Calculated properties

| Compound | Space group | Theory | Result |
|---|---|---|---|
| tetragonal Ir2HfYb | P4/mmm | DFT (r2SCAN) | electric field gradient (EFG) Vzz at hafnium nuclei -2.74 ×10²¹ V/m²; magnitude of the Hf quadrupole coupling constant 223 MHz; highest Hf NQR frequency 47.8 MHz; electric field gradient (EFG) Vzz at iridium nuclei 5.23 ×10²¹ V/m²; EFG asymmetry parameter η at the Ir site 0.00 |
| K2OsBr6 | I4/mmm | r2SCAN+rVV10 | electric field gradient (EFG) Vzz at osmium nuclei 33.2 ×10²¹ V/m²; EFG asymmetry parameter η at the Os site 0.00 |
| trigonal PdRhBa6 | P-31c | DFT (r2SCAN) | electric field gradient (EFG) Vzz at barium nuclei -7.08 ×10²¹ V/m²; EFG asymmetry parameter η at the Ba site 0.33; magnitude of the Ba quadrupole coupling constant 40.4 MHz; highest Ba NQR frequency 20.6 MHz; electric field gradient (EFG) Vzz at palladium nuclei -0.32 ×10²¹ V/m²; EFG asymmetry parameter η at the Pd site 0.00 |
| trigonal SnNpHgBr6 | P312 | r2SCAN+rVV10 | electric field gradient (EFG) Vzz at mercury nuclei -0.53 ×10²¹ V/m²; EFG asymmetry parameter η at the Hg site 0.00; magnitude of the Hg quadrupole coupling constant 4.97 MHz; highest Hg NQR frequency 2.48 MHz; electric field gradient (EFG) Vzz at tin nuclei 0.084 ×10²¹ V/m² |
| KNiAu3(CN)6 | P312 | DFT (r2SCAN) | electric field gradient (EFG) Vzz at carbon nuclei -5.79 ×10²¹ V/m² |
| monoclinic PtNi6V2 | C2/m | DFT (r2SCAN) | electric field gradient (EFG) Vzz at platinum nuclei -20.1 ×10²¹ V/m²; EFG asymmetry parameter η at the Pt site 0.42 |
| rhombohedral AuPt2Fe | R-3m | DFT (r2SCAN) | electric field gradient (EFG) Vzz at platinum nuclei 10.5 ×10²¹ V/m²; EFG asymmetry parameter η at the Pt site 0.00; electric field gradient (EFG) Vzz at gold nuclei 4.71 ×10²¹ V/m²; EFG asymmetry parameter η at the Au site 0.00 |
| orthorhombic IrRuHf2 | Cmcm | DFT (r2SCAN) | electric field gradient (EFG) Vzz at iridium nuclei 18.3 ×10²¹ V/m²; EFG asymmetry parameter η at the Ir site 0.41 |